First-principles data

formula, space group, method, ε_1 at 633 nm, imaginary permittivity ε″ at 633 nm
ScTa2Ru3, #123, DFT-r2SCAN, 13, 22
La2NiRh3Sb4, P-4m2, DFT-r2SCAN, 2.2, 13
V5W4Rh, P4/mmm, DFT-r2SCAN, -7.1, 23
SrRu2AsP, I4mm, DFT-r2SCAN, 5.3, 13